Calculated properties

Q: What does PBEsol give for a (010)-oriented surface of iridium monosilicide (IrSi) in P21/c, #14 (6.8 Å film)?
A: The surface energy σ is 2.18 J m⁻².